At the DFT (LDA) level, the (0001) surface of trigonal Te in P3121 (15.9 Å film) shows an electron work function of 4.9 eV. In experiments on Te (hexagonal, P3121), the work function is 4.95 eV.
At the PBE+D3(BJ) level, a nanosheet of TaAlTe₄ in P2/m (1 layer) shows an electron work function of 4.9 eV.
According to PBE+D3(BJ), BiSbTe₃ in C2/m has a V/N of 33 Å³ per atom.
At the DFT-PBEsol level, MnHf₂As₂ in Cm shows a V/N of 17 Å³ per atom.